DFT results

1. SiO2/4H-SiC (polar faces), C atom (bonded to 4 Si at 1.75 to 1.88 Å; 2.5 Å from the defect's centre; 1.6 Å into the 4H-SiC from the interface at the Si face (0001) of 4H-SiC) at a C dangling bond (backed by three Si, a C adatom over a second-layer C) with N in place of the C (charge 0; 0.3 Å into the amorphous SiO2 from the interface at the Si face (0001) of 4H-SiC) in a stack: HSE06 (remark: one small model of the interface; atoms move off their sites) IAO partial charge on C in the ground state -1.12 e
2. SiO2-on-silicon system with (001) substrate orientation, added C atom (bonded to 3 H at 1.09 Å and 1 Si at 1.83 Å; 2.7 Å into the amorphous SiO2 from the interface) at a Si dangling bond (backed by three O) with added CH3 (charge 0; 2.8 Å into the amorphous SiO2 from the interface) in a stack: HSE06 (remark: one small model of the interface) IAO partial charge on C in the ground state -0.88 e